Simulation summary

r2SCAN+rVV10 gives a (021)-oriented surface of Al₅Sb₃Te₃ [I2₁2₁2₁, no. 24] a surface energy of 0.67 J/m2. r2SCAN predicts that a (001)-oriented surface of AgRuS₂O₈ [C2/m, no. 12] (remark: may be polar) has a surface energy of 0.70 J/m2.